Compound; Symmetry; System; Theory; Remark; Result
CuZnAuS2; R3m; -; r2SCAN meta-GGA; -; net magnetic moment μ 0.00 μ_B/atom
Sn3HfO5; #107; -; r2SCAN+rVV10; -; calculated energy band gap 1.77 eV
Zn3GeO5; #12; -; r2SCAN meta-GGA; -; net magnetic moment μ 0.00 μ_B/atom
MgTi2CN2; P-3m1; -; r2SCAN meta-GGA; -; average volume per atom 9.9 Å^3/atom
Al3CoV4Ti2; #166; -; DFT (PBEsol); -; average volume per atom 13.7 Å^3/atom
MgSe; #223; -; r2SCAN+rVV10; -; "shear modulus μ 9 GPa; Young's modulus of elasticity 26 GPa"
VGaO2; #166; (0001)-oriented surface; r2SCAN meta-GGA; -; surface energy 0.53 J/m2
PdSi2P3; Imm2; (010) surface; r2SCAN meta-GGA; -; WF 5.65 eV
Cu7MgO8; P-1; -; r2SCAN+U+rVV10; the magnetic order is undecided; net magnetic moment μ 0.06 μ_B/atom
VRhOF4; #9; -; r2SCAN+U; -; "crystal density 5.16 g/cm^3; decomposition energy (negative if stable) 88 meV/atom"
Fr3SbTe4; #217; -; r2SCAN+rVV10; -; "crystal density 5.51 g/cm^3; decomposition energy (negative if stable) 47 meV/atom"
SnGa2Te; #122; -; r2SCAN+rVV10; -; average volume per atom 29.5 Å^3/atom
In3NbS6; R-3m; -; r2SCAN+rVV10; the magnetic order is undecided; "largest atomic magnetic moment 0.71 Bohr magnetons; net magnetization 0.06 T; absolute DOS spin polarization at EF 54 %; lowest energy among non-FM spin configurations, referenced to FM 0.0 meV per magnetic atom"
Ga2GeTe4; P1; -; r2SCAN+rVV10; -; "crystal density 5.50 g/cm^3; decomposition energy (negative if stable) 93 meV/atom; cohesive energy per atom 3.08 eV/atom"
Al2RhFe; #129; (0 0 1)-oriented surface; r2SCAN meta-GGA; -; surface energy 1.62 J/m2
Zn3Mn2Sb4; #6; -; r2SCAN+rVV10; -; formation enthalpy -0.07 eV/atom
CoY2S5; #58; -; r2SCAN+rVV10; -; net magnetic moment μ 0.00 μ_B/atom
Li2Ti2VN5; P21/c; -; r2SCAN meta-GGA; -; net magnetic moment μ 0.00 μ_B/atom
ScSbN; #99; -; r2SCAN+rVV10; -; average volume per atom 17.6 Å^3/atom
β-Ge3N4; #176; (11-20)-oriented surface; r2SCAN meta-GGA; -; valence band maximum below the vacuum level 5.44 eV
NbTi3P5; #189; -; r2SCAN+rVV10; -; formation enthalpy -0.83 eV/atom
Mn2Fe3NiB3; Fmmm; -; r2SCAN meta-GGA; -; "crystal density 7.40 g/cm^3; decomposition energy (negative if stable) 96 meV/atom; cohesive energy per atom 5.08 eV/atom; DOS at EF 0.54 per eV per atom"
AuBa2As; #225; -; r2SCAN meta-GGA; -; net magnetic moment μ 0.00 μ_B/atom
SrZrO3; Imma; -; r2SCAN meta-GGA; -; net magnetic moment μ 0.00 μ_B/atom